DFT results

Formula; Case; Theory; Remark; Result
amorphous In-Ga-Zn oxide (In:Ga:Zn = 5:1:6); "O atom (bonded to 3 In and 1 Zn; 3.22 Å from the defect) at an O vacancy holding one H (charge -1; as H on metal; the missing O was bonded to 2 In and 2 Zn; nearest metals Zn at 1.8 Å, In at 1.9 Å, In at 1.9 Å, Zn at 2.5 Å and Zn at 3.1 Å)"; HSE06 on r2SCAN geometries; "such values missed their lab check; a learned potential made the glass; the structure isn't a minimum in HSE06; metals trap two of the electrons, and in HSE06 such forms are almost never as stable as charge +1"; C_Q (e²qQ/h) of ¹⁷O 2.52 MHz
single-layer MoS2 with 1 of every 16 top-layer S atoms removed; etch step O2(g) → O (on 1 Mo and 1 S) + O (on 3 Mo) (O2 breaking its O-O bond), in-plane cell area of 1.40 nm²; transition-state theory on r2SCAN+rVV10; "not checked against measurements; a lower path may exist; a spin crossing wasn't calculated"; "log10 of the rate constant in s⁻¹ for reaction from the adsorbed state at 25 °C -4.0; log10 of the rate constant in s⁻¹ for reaction from the adsorbed state at 250 °C 3.5; log10 of the rate constant in s⁻¹ for reaction from the adsorbed state at 600 °C 7.5"